First-principles data

Crystal	Space group	Theory	Result
NaCuMnSe$_2$	P3m1	r2SCAN meta-GGA	average phonon frequency of the Na atoms 143 cm^-1; average phonon frequency of the Cu atoms 93 cm^-1; average phonon frequency of the Mn atoms 162 cm^-1; average phonon frequency of the Se atoms 137 cm^-1
MgCd$_2$O$_3$	Cmc2$_1$	r2SCAN meta-GGA	average phonon frequency of the Mg atoms 355 cm^-1; average phonon frequency of the Cd atoms 121 cm^-1; average phonon frequency of the O atoms 411 cm^-1
Ba2GeS4	Pnma	r2SCAN+rVV10	average phonon frequency of the Ba atoms 76 cm^-1; average phonon frequency of the Ge atoms 220 cm^-1; average phonon frequency of the S atoms 211 cm^-1
CsAuS	Cmcm	r2SCAN+rVV10	average phonon frequency of the Cs atoms 60 cm^-1; average phonon frequency of the Au atoms 74 cm^-1; average phonon frequency of the S atoms 245 cm^-1